First-principles data

Q: What does r²SCAN+rVV10 give for RhAl31Bi16Sb16 (space group C2)?
A: The atomic volume is 30 Å^3/atom.

Q: What does r²SCAN give for a N interstitial in thortveitite-type Sc2Ge2O7 (space group C2/m)?
A: The excess volume of the cell with one added N atom over the pristine cell is 1.7 Å3 and the change in total magnetization of the cell upon insertion of one N atom is 1 μ_B.

Q: What does r²SCAN+rVV10 give for KSn3Te4 (space group Cmmm)?
A: The total magnetic moment per atom is 0.0 μ_B/atom.

Q: What does r²SCAN give for TiTa4W3 (space group R3m)?
A: The total magnetic moment per atom is 0.0 μ_B/atom.

Task: estimate the RPBE result for the (110) facet of Ni2TaAl (space group Fm-3m).
Answer: DFT-RPBE adsorption energy E_ads of N -1.84 eV

Q: What does r²SCAN give for the (001) surface of Tb5Zn4In (space group P4/mmm)?
A: The specific surface energy is 1.3 J/m^2.

Task: estimate the HSE result for AlTeI (space group Pnnm).
Answer: total magnetic moment per atom 0.0 μ_B/atom

Q: What does r²SCAN give for CuMnO3 (space group P-1)?
A: The total magnetic moment per atom is 0.4 μ_B/atom.

Q: What does r²SCAN give for Hf3O3N2 (space group Cmcm)?
A: The atomic volume is 14 Å^3/atom.

Q: What does the study of a defect (r²SCAN+rVV10, against HSE06's band edges) give for a Si-on-Se substitution in CdZn4Te4Se (space group Imm2)?
A: The energy of formation of the defect with the Fermi energy at the gap centre, in the growth limit that favours it is 2.00 eV and the defect formation energy at mid-gap on the lowest-energy site under the most favorable growth conditions is 2.00 eV.

Q: What does r²SCAN give for the (100) surface of BiScO4 (space group I41md) (remark: may be polar)?
A: The specific surface energy is 1.2 J/m^2.

Q: What does r²SCAN+rVV10 give for double perovskite Ba2InTaO6?
A: The total magnetic moment per atom is 0.0 μ_B/atom.

Q: What does r²SCAN give for Cu4SbP10 (space group R3m)?
A: The ΔHf is -0.1 eV/atom.

Q: What does r²SCAN give for In15SnO24 (space group R-3)?
A: The crystallographic density Dx is 7.01 g/cm^3, the E_hull (compound itself excluded from the hull) is 3 meV per atom, the atomization energy per atom is 4.52 eV/atom and the electronic DOS g(EF) is 0.03 per eV per atom.

Q: What does r²SCAN+rVV10 give for K2PdS2 (space group Immm)?
A: The atomic volume is 24 Å^3/atom.

Q: What does revTPSS give for BaPtSi2 (space group Pmmn)?
A: The crystallographic density Dx is 7.30 g/cm^3 and the electronic DOS g(EF) is 0.37 per eV per atom.

Q: What does r²SCAN give for a dilute Sn dopant in Fe2Co5 (space group C2/m)?
A: The tin heat of solution is 0.90 eV, the Sn dissolution enthalpy under solute-saturated conditions is 0.90 eV and the lattice volume change per dissolved tin atom is 8.4 Å3.

Q: What does HSE give for olivine-type Ca2GeO4?
A: The HSE06 minimum same-k energy spacing from the lowest conduction band to the next near the conduction band minimum (up to 5 eV) is 1.14 eV.

Task: estimate the HSEsol result for Mg8Cd23SnSe32 (space group P-42m).
Answer: calculated Eg 0.9 eV

Task: estimate the r²SCAN result for YCoB4 (space group Pbam).
Answer: largest local moment 0.94 μ_B, saturation magnetic polarisation Js 0.00 T, absolute spin polarisation at the Fermi level 0.00 % and ferromagnetic stabilization energy relative to the lowest competing magnetic order -24 meV per magnetic atom

Q: What does r²SCAN give for Pu2Ni3Si (space group P63/mmc)?
A: The total magnetic moment per atom is 0.0 μ_B/atom.

Task: estimate the r²SCAN+rVV10 result for K3AsSe3 (space group P213).
Answer: atomic volume 32 Å^3/atom

Task: estimate the GGA-PBEsol result for HfTi5C5 (space group C2/m).
Answer: crystallographic density Dx 6.38 g/cm^3, E_hull (compound itself excluded from the hull) 73 meV per atom and electronic DOS g(EF) 0.34 per eV per atom

Q: What does r²SCAN give for Ca2ZrO3 (space group Immm)?
A: The total magnetic moment per atom is 0.0 μ_B/atom.

Q: What does r²SCAN give for the (110) facet of Sr8Pd23MoO32 (space group I-4m2)?
A: The specific surface energy is 1.5 J/m^2.

Task: estimate the r²SCAN result for the (001) facet of BaZr(AsO4)2 (space group C2/m).
Answer: specific surface energy 0.7 J/m^2

Q: What does GGA-PBEsol give for In3Te2Se2 (space group R-3m)?
A: The total magnetic moment per atom is 0.0 μ_B/atom.

Q: What does r²SCAN give for perovskite SmScO3?
A: The bulk modulus K is 177 GPa.

Task: estimate the optB88-vdW result for SnSb4Se4 (space group P-3m1).
Answer: calculated Eg 0.0 eV

Task: estimate the LDA result for InHf4N3 (space group P63/mmc).
Answer: calculated Eg 0.0 eV

Task: estimate the HSE result for Mg3Fe4V6O24 (space group P-1).
Answer: calculated Eg^dir 3.73 eV

Q: What does r²SCAN give for a neutral Mn-site vacancy in Mn2Pd3Sn (space group C2/m)?
A: The vacancy-induced Δμ_tot is 4.33 μ_B.